First-principles data

Q: What does GGA-PBEsol give for RbPuCO5 (P63/mmc) (remark: doubtful)?
A: The harmonic mean of the directional hole effective masses is 9.291 m₀.

Task: estimate the DFT-LDA result for CaAu2SiS4 (I222).
Answer: harmonic mean of the directional hole effective masses 0.587 m₀

Task: estimate the optB88-vdW result for CsGeO6Cl (P312) (-0.8% uniaxial strain along [11-20]) (remark: doubtful).
Answer: harmonic mean of the directional hole effective masses 5.629 m₀

Q: What does mBJ give for Mg2SiGeP2As2 (P1) (P1-ordered, unlike-pair fraction 58%)?
A: The harmonic mean of the directional hole effective masses is 0.385 m₀.

Task: estimate the AM05+U result for Li2SrCrO4 (I-42m) (remark: doubtful).
Answer: harmonic mean of the directional hole effective masses 2.942 m₀

Task: estimate the DFT-LDA result for Ba3As2S8 (P-3m1).
Answer: harmonic mean of the directional hole effective masses 0.733 m₀ and median of the optical transition energies 5.564 eV

Task: estimate the DFT-LDA result for CSe2 (Pbcn).
Answer: harmonic mean of the directional hole effective masses 1.021 m₀

Task: estimate the DFT-LDA result for InAl3STe5 (Cm).
Answer: harmonic mean of the directional hole effective masses 0.444 m₀

Q: What does r²SCAN+D4 give for CH4N2S (P2_1/c) (at a pressure of 4 GPa) (remark: doubtful)?
A: The harmonic mean of the directional hole effective masses is 1.938 m₀.

Task: estimate the r²SCAN+rVV10 result for COS (R3m) (ε_biax = -1% in the (10-10) plane) (remark: doubtful).
Answer: harmonic mean of the directional hole effective masses 3.396 m₀

Task: estimate the r2SCAN meta-GGA result for Ba2SnO2S2 (P2_1/m).
Answer: harmonic mean of the directional hole effective masses 0.969 m₀

Q: What does HSE06 hybrid DFT give for YGaI2Cl2 (P-1) (ε_biax = +1% in the (001) plane) (remark: doubtful)?
A: The harmonic mean of the directional hole effective masses is 0.796 m₀.